compound; symmetry; theory; remark; mixing enthalpy (reference states: Hf and Ti, both in space group P63/mmc) [meV/atom]
ordered Hf0.75Ti0.25; Imm2, orthorhombic; GGA-PBE; doubtful: it includes the strain energy of another functional's geometry; 29.41